| Crystal | Symmetry | System | Theory | Remark | Result |
|---|---|---|---|---|---|
| α-Al2O3 | R-3c | Cd on Al's site, in its lowest form at each charge | r²SCAN | the supercell may bias an open shell's anisotropy; not checked against measurements | ∂E^f/∂ε_biax, (001) plane, tensile ε > 0, q = +1, E_F = VBM -205 meV/%; ∂E_form/∂ε for [100] uniaxial loading with free lateral relaxation, tensile strain positive, charge +1, Fermi energy at the VBM -72 meV/% |
| CHC adsorbed on Hf/N-terminated HfN(100) | - | 1.03 nm² surface supercell | rev-vdW-DF2 | not checked against measurements | adsorbate formation energy averaged over the layer, 2.9 nm⁻², with chemical potentials set by CH4(g) and H2(g) 3.16 eV; adsorbate formation energy averaged over the layer, 4.9 nm⁻², with chemical potentials set by CH4(g) and H2(g) 3.23 eV; adsorbate formation energy averaged over the layer, 5.8 nm⁻², with chemical potentials set by CH4(g) and H2(g) 3.24 eV; adsorbate formation energy averaged over the layer, 6.8 nm⁻², with chemical potentials set by CH4(g) and H2(g) 3.27 eV |
| AlMe2Cl adsorbed on bare θ-TaN(0001), ending in Ta | - | molecular adsorbate, areal density 1.12 nm⁻² | rev-vdW-DF2 | the same calculation in r2SCAN+rVV10 missed its lab check; the surface is metastable, as it has a lower form; at best metastable, as a reacted form is lower in r2SCAN+rVV10 | ΔE_ads relative to ½ [Al(CH3)2Cl]2(g) -1.61 eV |
| gas-phase ion-pair formation e⁻ + Pt(MeCp)Me3 → Pt(MeCp)Me2⁺ + CH3⁻ + e⁻ | - | - | B2GP-PLYP-D3(BJ)//ωB97X-D3(BJ) | not checked against measurements | thermochemical reaction threshold ΔE(0 K) 8.89 eV |